Computed values

trigonal Sc2AlN3 (P-3m1, no. 164) (biaxial ε∥ = +1.6%, (0001) plane) was studied in DFT (r2SCAN), where its lattice strain Δd/d0 of the (0001) planes equals -0.587 %.

trigonal GeSi2 (P-3m1, no. 164) (biaxial ε∥ = +3%, (0001) plane) was studied in DFT (PBEsol), where its strain energy equals 22.16 meV per atom and its avg. in-plane stress (+ = tension) equals 5.456 GPa.

tetragonal ordered Si0.1Ge0.9 (I-4m2, no. 119) (+1.6% strain along the [110] axis, no transverse cell relaxation) was studied in DFT (PBEsol) (remark: without LO-TO splitting), where its highest-frequency Γ mode without LO–TO splitting equals 379 1/cm.

cubic Nb (Fd-3m, no. 227) was studied in PBEsol+DMFT, where its largest local d moment surviving at long times in the paramagnet equals 0.108 Bohr magnetons, its maximum instantaneous local moment of a d shell equals 1.770 Bohr magnetons and its effective mass enhancement equals 1.109.

cubic antiperovskite Ca3GeO (Pm-3m, no. 221) (under 2 GPa pressure) was studied in DFT (PBEsol) (remark: doubtful), where its frequency of the lowest Γ-point optical mode (negative values denote imaginary frequencies) equals 111.9 1/cm.

MgCd2ZnSO3 (Pm) (-0.8% uniaxial strain along [010]) was studied in r2SCAN+rVV10, where its volume equals 15.5 Å³/atom.

Within DFT (r2SCAN), W2VSe4Te2 (P3m1) is found to have a D(E) averaged from about 0.2 eV below to about 0.2 eV above EF of 0.075 states/eV per atom, an electron spin polarization in an energy window around EF of -85.17 % and a highest spin moment of any atom of 1.101 Bohr magnetons.

monoclinic Sr3FeCu2O6 (C2/m, no. 12) was studied in DFT (PBEsol), where its E_f equals -1.90 eV atom⁻¹.

LaCoRh (Imma) was studied in DFT (PBEsol) (remark: not the ground state), where its incompressibility equals 131 GPa.

trigonal MgCd3Se3Te (P3m1, no. 156) (at the lattice parameters of MgZn3Se3Te) was studied in GW (G0W0 from r2SCAN), where its computed E_gap equals 1.63 eV.

Within PET-MAD-S 1.6 (machine-learned potential), Rb2HgZnF6 (Fm-3m) is found to have an incompressibility of 69 GPa.

Within DFT (r2SCAN), monoclinic Cu2CdSnS2Te2 (C2, no. 5) (remark: doubtful: the gap is so narrow that the bands may be inverted) is found to have a hole effective mass (harmonic mean over directions) of 0.396 m_0.